Calculated properties

Ba3CdSn2O8 [Pm] by r2SCAN -> static permittivity 14.5
YAl2InO6 [R-3] by PBEsol -> static permittivity 12.9
Cd2SiO4 [I-42m] by r2SCAN+D3(BJ)-ATM -> static permittivity 7.2
foordite tin niobate, -2.4% uniaxial strain along [100] by PBEsol -> static permittivity 65.4
Ca2SnS3 [Immm] by PBEsol -> static permittivity 67.9
LiPbBr3 [P21/m] by r2SCAN -> static permittivity 11.3
MgSnN2 [Cm], on the lattice of MgGeN2 by PBEsol (remark: doubtful) -> static permittivity 9.4
YScV2O8 [I-4] by PBEsol -> static permittivity 21.8